First-principles data

Task: estimate the r2SCAN+rVV10 result for the band of the O-H stretch of weakly hydrogen-bonded OH bonded to Si (the lower in wavenumber of 2 such; 3 modes per cell) at the reacting site before the step O-SiMe3* + AlCl3 → O-AlCl2* + SiMe3Cl (earlier: SiMe3(NMe2) binds at O-H and loses NMe2 as HNMe2) on alpha-cristobalite SiO₂ (101) surface carrying 4.9 × 10¹⁴ single silanols/cm² (1.6 nm² cell) (remark: such values missed their lab check in r2SCAN+rVV10).
Answer: minimum harmonic wavenumber among the band's modes 3689 cm-1 and highest harmonic normal-mode frequency within the band 3697 cm-1

Task: estimate the r2SCAN+rVV10 result for the band of the rock of CH3 bonded to N (mixed with the antisymmetric N-C stretch of CH3 bonded to N; the 3rd highest in wavenumber of 3 such; 2 modes per cell) at the reacting site after the step Si-H* + Mo(NtBu)2(NMe2)2 → Si-Mo(NtBu)2(NMe2)* + HNMe2 on Si(100)-(2×1), with one H on each dimer atom (1.2 nm² cell) (remark: the product may have lower forms).
Answer: minimum harmonic wavenumber among the band's modes 1054 cm-1 and highest harmonic normal-mode frequency within the band 1088 cm-1

Q: What does r2SCAN+rVV10 give for the band of the symmetric Ru-C stretch of CH3 bonded to three Ru (3 modes per cell) at the reacting site after the step AlMe2* → AlMe* + Me* (earlier: AlMe3 monomer dissociates at its bond to Me) on pristine Ru(0001) (1.0 nm² cell) (remark: such values missed their lab check in r2SCAN+rVV10; one Me had left the Al atom beforehand, which the equation doesn't show; the product may have lower forms)?
A: The minimum harmonic wavenumber among the band's modes is 372 cm-1 and the highest harmonic normal-mode frequency within the band is 382 cm-1.

Task: estimate the r2SCAN+rVV10 result for the band of the O-H stretch of hydrogen-bonded OH bonded to two Al (2 modes per cell) at the reacting site after the step O-SiMe3* + TiCl4 → O-TiCl3* + SiMe3Cl (earlier: SiMe3(NMe2) binds at O-H and loses NMe2 as HNMe2) on hydroxyl-covered (0001) face of alpha-Al₂O₃ with 15.3 bridged OH groups/nm² (1.4 nm² cell) (remark: such values missed their lab check in r2SCAN+rVV10; the product may have lower forms).
Answer: minimum harmonic wavenumber among the band's modes 3729 cm-1, highest harmonic normal-mode frequency within the band 3737 cm-1, harmonic vibrational frequency for an electric field normal to the surface 3729 cm-1 and harmonic wavenumber ν̃ probed by an in-plane electric field 3735 cm-1